Simulation summary

- CuAu-I ordered InGaAs2, Ir_{Ga} defect, In and Ga in alternate (001) planes (the real alloy is mostly random), charge +2, atom: As with 1 Ir at 2.37 Å, 1 Ga at 2.56 Å and 2 In at 2.70 Å, 2.4 Å from the defect: r2SCAN ΔSCF (remark: such values missed their lab check; one k-point can split like atoms by about 0.3 eV; less sure, as charge may have moved towards the hole) As 3d core-level shift relative to the perfect crystal 0.66 eV, final-state contribution to the As 3d core-level shift relative to the perfect crystal -0.22 eV
- cubic boron monoarsenide, Be_{B}–Vac_{As} pair, charge 0, atom: As with 3 B at 2.06 to 2.09 Å and 1 Be at 2.18 Å, 2.2 Å from the defect: r2SCAN ΔSCF (remark: such values missed their lab check; one k-point can split like atoms by about 0.3 eV) As 3d core-level shift relative to the perfect crystal -0.64 eV, initial-state term of ΔE_B(As 3d) (defective minus perfect crystal) -0.64 eV, final-state contribution to the As 3d core-level shift relative to the perfect crystal 0.00 eV
- Al2O3/In0.5Ga0.5As(110), As atom (bonded to 1 Si at 2.42 Å, 1 Ga at 2.48 Å and 1 In at 2.67 Å; bonded to the added Si; 0.5 Å into the In0.5Ga0.5As from the interface) at a Ga dangling bond (backed by three As) with Si in place of the Ga (charge +1; spin moment 1 μB; 1.0 Å into the In0.5Ga0.5As from the interface) in a stack: r2SCAN ΔSCF on HSE06 geometries (remark: atoms' shifts narrowly missed their lab check; one small model of the interface; the alloy is an ordered stand-in; the mean of any spin-split line) As 3d CLS vs. the mean BE in the defect-free In0.5Ga0.5As interior 0.37 eV
- zincblende gallium monoarsenide (F-43m), N_{As}–Zn_{Ga} pair, charge -1, atom: As with 3 Ga at 2.43 to 2.46 Å and 1 Zn at 2.51 Å, 2.5 Å from the defect: HSE06 ΔSCF on r2SCAN geometries (remark: such values missed their lab check; one k-point can split like atoms by about 0.3 eV) As 3d core-level shift relative to the perfect crystal -0.54 eV